Calculated properties

## regular Sn-Al bond with added 2 H near the interface of amorphous Al2O3 on SnO(001), 0.7 Å from interface 1 on the SnO side
r2SCAN+rVV10 results
remark: one site in one model; one charge is only metastable; the passivant doesn't stay bonded at the defect; the defect moves or rebonds away from this site; the same calculation in HSE06 missed its lab check
defect transition level (+2/0) above E_V of SnO: 0.77 eV